DFT results

Calculations on the H/Ru(10-11) adlayer (H coverage of 15.1 atoms/nm²) with RPBE on rescaled rev-vdW-DF2 geometries (remark: the same calculation in rev-vdW-DF2 missed its lab check on pure metals) yield a mean adsorption energy per adsorbed H atom w.r.t. ½ H2 in the gas phase, negative if exothermic of -0.39 eV.